Calculated properties

Q: What does r2SCAN meta-GGA give for cubic Pt₃Ba₄ in I4̄3d?
A: The shear modulus G is 13.8 GPa, the Young's modulus of elasticity is 36.7 GPa, the ν is 0.33, the theoretical density is 8.34 g/cm3, the bulk modulus −V(∂P/∂V) is 35.6 GPa and the universal elastic anisotropy (AU) is 0.70.

Task: estimate the r2SCAN meta-GGA result for monoclinic Al₂Ta₃Si₄ in C2.
Answer: ρ × λ (worst axis) 33.8 ×10⁻¹⁶ Ω m²